Computed values

Li4SrP2 (R-3m); r²SCAN; volume 17.8 Å³/atom
PdAg2 (P-3m1); r²SCAN; shear modulus 40 GPa; Young's modulus 110 GPa
La3MnRuS7 (No. 4); HSE06; theoretical band gap 0.60 eV
Sr2BN2F (No. 62); r2SCAN+rVV10; magnetic moment 0.00 μB/atom
Sc5As4Te (No. 166); r²SCAN; magnetic moment 0.00 μB/atom
Hf2Co3Ni4 (No. 12); r²SCAN; density 11.28 g/cm³; energy above competing phases 17 meV/atom; cohesive energy 5.41 eV/atom; states at Fermi level 0.65 per eV per atom
ScMn6AlGe5 (No. 187); r²SCAN; bulk modulus 120 GPa
Th2Cu2Pb (No. 65); r²SCAN; magnetic moment 0.00 μB/atom
Mg2CoCr3S8 (No. 166); r2SCAN+DMFT at 600 K; magnetic ions' share of the states at the poorer edge of the gap by DMFT, taken as 0 if there is no gap or a wide band sets it 25 %
Cu2BeGeS4 (I-42m); r²SCAN; volume 17.1 Å³/atom
Ga2BiSb (I-42d); optB86b-vdW; volume 30.9 Å³/atom
antifluorite Rb2Se (Fm-3m); r²SCAN; relative energy of the rutile form 113 meV per atom
Sr3(BO3)2 (No. 167); r²SCAN; formation energy -3.10 eV/atom
Mn3SnC (No. 221); r²SCAN; bulk modulus 95 GPa
LiNi3AlO5 (No. 12); r2SCAN+U; shear modulus 115 GPa; Young's modulus 288 GPa
GaSI (No. 58); G0W0@r2SCAN, before the exciton; theoretical band gap by G0W0, before the exciton 2.75 eV
Co4Zn3 (No. 139); r²SCAN; formation energy 0.01 eV/atom
Sc3PtAl3Si2 (No. 189); r²SCAN; shear modulus 80 GPa; Young's modulus 197 GPa
PrCuAl3 (No. 107); r²SCAN; bulk modulus 89 GPa
Y2MnCrO6 (No. 14), (010) slab; r²SCAN; surface energy 1.53 J/m2
Ho2Fe3Al (No. 166); r²SCAN; volume 17.0 Å³/atom
Be2PN3 (No. 36); r²SCAN; formation energy -1.17 eV/atom
LiPdH3 (No. 221), (210) slab; r²SCAN; surface energy 0.77 J/m2
NaInSi2O6 (C2/c); r2SCAN+rVV10; magnetic moment 0.00 μB/atom